{"compound": "O_i near the HfO2/GaN(0001) interface", "system": "4.4 Å from interface 2 into the amorphous HfO2, N-polar (000-1) GaN/HfO2, 3 Hf + 1 O neighbours in charge state 0, 4 Hf in charge state -2", "method": "r2SCAN", "remark": "one site in one model; shallow levels aren't counted; includes a wider rearrangement of the stack", "preferred charge state in the p-type limit (Fermi level at the GaN VBM) [e]": 0.00, "stable charge state for the Fermi level at the GaN conduction band minimum [e]": -2}
{"compound": "SH-treated Ga dangling bond (N3 back-bonded) near the SiO2/GaN interface on the polar faces", "system": "0.6 Å from the SiO2/Ga-face GaN(0001) interface (interface 1), on the GaN side", "method": "HISS", "remark": "one site in one model; shallow levels aren't counted; a lower structure may be missing; the passivant also bonds to other atoms; a nearby site is lower; a lower state of another sort isn't counted; its depth differs with its charge", "preferred charge state in the p-type limit (Fermi level at the GaN VBM) [e]": 2, "stable charge state for the Fermi level at the GaN conduction band minimum [e]": 0.00}
{"compound": "N dangling bond (backed by two Si) near the interface of Si3N4 on GaN(1-100)", "system": "in the amorphous Si3N4, 3.4 Å away from interface 2", "method": "HISS", "remark": "one site in one model; shallow levels aren't counted", "preferred charge state in the p-type limit (Fermi level at the GaN VBM) [e]": 1, "stable charge state for the Fermi level at the GaN conduction band minimum [e]": -1}
{"compound": "a Ga vacancy with added 3 H near the interface of Al2SiO5 on GaN(0001)", "system": "3.5 Å into the GaN from interface 1, the Ga face, (0001), of GaN against Al2SiO5", "method": "HSE06", "remark": "one site in one model; shallow levels aren't counted; includes a wider rearrangement of the stack; its depth differs with its charge", "preferred charge state in the p-type limit (Fermi level at the GaN VBM) [e]": 6, "stable charge state for the Fermi level at the GaN conduction band minimum [e]": 0.00}
{"compound": "interstitial O near the interface of Al2O3 on GaN(0001)", "system": "5.1 Å into the amorphous Al2O3 from interface 2, the N face, (000-1), of GaN against Al2O3, bonded to 2 Al + 1 O at charge 0, bonded to 3 Al at charge -2", "method": "HSE06", "remark": "one site in one model; shallow levels aren't counted", "preferred charge state in the p-type limit (Fermi level at the GaN VBM) [e]": 0.00, "stable charge state for the Fermi level at the GaN conduction band minimum [e]": -2}
{"compound": "a Ga vacancy near the interface of pseudomorphic Al0.25Ga0.75N on GaN(0001)", "system": "4.2 Å into the Al0.25Ga0.75N from interface 1, the Ga face, (0001), of GaN against Al0.25Ga0.75N", "method": "TASK", "remark": "one site in one model; shallow levels aren't counted; the defect moves or rebonds away from this site", "preferred charge state in the p-type limit (Fermi level at the GaN VBM) [e]": 3, "stable charge state for the Fermi level at the GaN conduction band minimum [e]": -3}
{"compound": "a Ga vacancy near the interface of pseudomorphic Al0.5Ga0.5N on GaN(0001)", "system": "6.2 Å into the GaN from interface 1, the Ga face, (0001), of GaN against Al0.5Ga0.5N, at a site bonded to 4 N", "method": "HSE06", "remark": "one site in one model; shallow levels aren't counted; the defect moves or rebonds away from this site", "preferred charge state in the p-type limit (Fermi level at the GaN VBM) [e]": 4, "stable charge state for the Fermi level at the GaN conduction band minimum [e]": -3}